Calculated properties

* La2RuN3 (Immm), (013) surface: r2SCAN surface energy 1.4 J/m²